Simulation summary

When gaseous Ge(NHMe) (name: (methylamido)germanium) is calculated with ωB97M-V//ωB97X-D3(BJ) (remark: not checked against measurements; a ground state's spin is unsure), the EA (adiabatic) is 0.17 eV.
When gaseous OH (name: hydroxyl radical) is calculated with CCSD(T)//ωB97X-D3(BJ), the EA (adiabatic) is 1.78 eV.
We ran ωB97M-V//ωB97X-D3(BJ) on gaseous B(tBu)Cl (name: (tert-butyl)chloroboron) (remark: not checked against measurements) and found that its EA (adiabatic) is 0.78 eV.
When gaseous CrCl (name: chromium monochloride) is calculated with r2SCAN-D4//ωB97X-D3(BJ) (remark: not checked against measurements; a ground state's spin is unsure), the EA (adiabatic) is 1.18 eV and the vertical electron detachment energy of the anion is 1.41 eV.
When gaseous Rh(MeCp)(C4H6) (name: (butadiene)(methylcyclopentadienyl)rhodium) is calculated with ωB97M-V//ωB97X-D3(BJ) (remark: not checked against measurements; the ion is at best metastable), the adiabatic electron affinity (AEA) for forming the rearranged anion is -0.25 eV and the vertical photodetachment energy of the anion in its rearranged form is 1.49 eV.
We ran CCSD(T)//ωB97X-D3(BJ) on gaseous Nb(O)Me (name: methyloxoniobium) (remark: not checked against measurements; a ground state's spin is unsure) and found that its EA (adiabatic) is 1.03 eV and its vertical electron detachment energy of the anion is 1.15 eV.
We ran B2GP-PLYP-D3(BJ)//ωB97X-D3(BJ) on gaseous NHtBu (name: tert-butylaminyl radical) and found that its EA (adiabatic) is 0.73 eV.
When gaseous InMe3(NHMe2) (name: (dimethylamine)trimethylindium) is calculated with PBE0-D3(BJ)//ωB97X-D3(BJ) (remark: not checked against measurements; the ion is at best metastable; a dipole-bound anion wouldn't show in this basis), the adiabatic electron affinity EA_ad (anion fragments into a weakly bound complex) is -0.27 eV.
When gaseous Si(NMe2) (name: (dimethylamido)silicon) is calculated with B2GP-PLYP-D3(BJ)//ωB97X-D3(BJ) (remark: not checked against measurements; a ground state's spin is unsure), the EA (adiabatic) is 0.07 eV and the vertical electron detachment energy of the anion is 0.25 eV.
We ran CCSD(T)//ωB97X-D3(BJ) on gaseous IrOCl3 (name: trichlorooxoiridium) (remark: not checked against measurements; a ground state's spin is unsure) and found that its EA (adiabatic) is 3.75 eV.
When gaseous Si(iPr)F3 (name: trifluoro(isopropyl)silane) is calculated with B2GP-PLYP-D3(BJ)//ωB97X-D3(BJ) (remark: the ion is at best metastable; a dipole-bound anion wouldn't show in this basis), the EA (adiabatic) is -0.94 eV.
When gaseous TaCl3(OiPr) (name: trichloro(isopropoxo)tantalum) is calculated with ωB97M-V//ωB97X-D3(BJ) (remark: not checked against measurements; spin-contaminated), the EA (adiabatic) is 1.58 eV and the vertical electron detachment energy of the anion is 2.44 eV.
We ran PBE0-D3(BJ)//ωB97X-D3(BJ) on gaseous SiF(NH2) (name: amidofluorosilicon) (remark: not checked against measurements; the ion is at best metastable) and found that its EA (adiabatic) is -0.18 eV and its vertical electron detachment energy of the anion is 0.62 eV.
We ran PBE0-D3(BJ)//ωB97X-D3(BJ) on gaseous ZrF2(OH)2 (name: difluorodihydroxozirconium) (remark: not checked against measurements; the ion is at best metastable; a dipole-bound anion wouldn't show in this basis) and found that its EA (adiabatic) is -0.08 eV.
When gaseous c-C4H2F6 (name: 1,1,2,2,3,3-hexafluorocyclobutane) is calculated with B2GP-PLYP-D3(BJ)//ωB97X-D3(BJ) (remark: not checked against measurements; the ion is at best metastable), the AEA (highly stretched anion) is -0.29 eV and the VDE of the anion (substantial bond elongation) is 2.63 eV.
When gaseous C2F4 (name: tetrafluoroethylene) is calculated with PBE0-D3(BJ)//ωB97X-D3(BJ) (remark: this method's mean absolute error is over its lab check's limit; the ion is at best metastable), the EA (adiabatic) is -0.05 eV.